Calculated properties

HISS gives an O dangling bond (backed by one Si) with added H near the interface of SiO2 on 3C-SiC(001) (3.6 Å into the amorphous SiO2 from interface 1) (remark: one site in one model; shallow levels aren't counted; a lower structure may be missing) a stable charge across the gap of 3C-SiC of 0.00 e.
DLPNO-CCSD(T)/CBS//B3LYP-D4 plus ωB97M-V/SMD solvation predicts that the reaction of the F⁻ anion with Si(OSiH$_3$)$_2$F–OSiH$_3$ (model compound for SiO$_2$) that cleaves the Si–O linkage in water (3 further explicit waters, etchant at 1 mol/L, associative path) (remark: this method missed its lab check; rough, as its top isn't a saddle) has a ΔG‡(25 °C, largest rise from reactants or any earlier minimum) of 78.5 kJ mol⁻¹ and a decadic logarithm of the Eyring–Polanyi rate per bond in s⁻¹ at 25 °C with etchant at 1 mol dm⁻³ of -1.0.
HSE06 hybrid DFT predicts that Zr on C's site in C (space group Fd-3m) (charge +1, spin 1/2, about Cs symmetry, nucleus: Zr with 12 C at 1.90 to 2.65 Å, part of the defect, 1.9 Å from the atom with the most spin) has an atomic f spin population ρ$_f$ (PAW sphere) of 0.004 electrons.
CCSD(T)//ωB97X-D3(BJ) gives AlF$_3$ + HBr → AlBrF$_2$ + HF (gas-phase protonolysis) (remark: the same calculation in ωB97M-V missed its lab check on activation energies; the saddle lies below the separated products; its basis overbinds saddles with such heavy atoms, so the barrier is probably too low) an enthalpy of the singlet transition state relative to the separated reactants at 298 K of -14.0 kJ mol⁻¹.